First-principles data

| Compound | Symmetry | Method | Result |
|---|---|---|---|
| Sr2AlSbO6 | P6_3mc | r²SCAN | density ρ 5.54 g/cc; formation energy ΔEcp relative to the most competing phases 71 meV atom⁻¹; E_coh 5.39 eV per atom |
| MoCl3 | Pm-3m | r2SCAN+rVV10 | calculated Eg (direct) 0.93 eV |
| Sc3NiSi3 | C2/m | r²SCAN | density ρ 3.95 g/cc; formation energy ΔEcp relative to the most competing phases -1 meV atom⁻¹; E_coh 5.28 eV per atom; D(EF) 0.47 per eV per atom |
| MgNi2P2 | I4/mmm | r²SCAN | heat of formation -0.59 eV per atom |